Computed values

We ran DFT-PBEsol on the (100) surface of TaNi5 in C2/m (7.6 Å film) and found that its E_vac − EF is 4.80 eV.
We ran optB86b-vdW on Hf₈Si in I4/mmm and found that its D(E) averaged from about 0.4 eV below to about 0.4 eV above EF is 1.016 states/eV per atom.